| Formula | Symmetry | Functional | Remark | Result |
|---|---|---|---|---|
| Mg6Al7 | R-3m | r2SCAN meta-GGA | - | −ΔE_rxn for F2 uptake 11.48 eV per molecule; F2 uptake by weight in the first reaction step 68.1 % |
| Ca3ScAl8 | R3m | r2SCAN meta-GGA | the crystal is unstable | −ΔE_rxn for F2 uptake 12.97 eV per molecule |
| Ti5In2Sb | I4/mmm | r2SCAN+rVV10 | the crystal is unstable | −ΔE_rxn for F2 uptake 9.91 eV per molecule |